Compound  System  Functional  Remark  O 1s XPS binding energy referred to the vacuum level of the surface before adsorption and calibrated to a single measured peak [eV]  O 1s relative binding energy (substrate line set to zero) [eV]  O 1s XPS shift due to initial-state effects, measured from the substrate's own peak [eV]  Screening component of the substrate-referenced oxygen 1s binding-energy shift [eV]
non-crystalline SiO₂ carrying 4.1 Si-CH₃ terminations per nm² of surface  O atom (in a molecule with no bond to the surface; bonded to C) of intact adsorbed CF3COOH, adsorbed at an areal density of 0.69/nm²  r2SCAN ΔSCF on r2SCAN+rVV10 geometries  its lab check passed, but had no case like this; one small patch, and a learned potential made the glass  537.76  0.42  0.15  0.27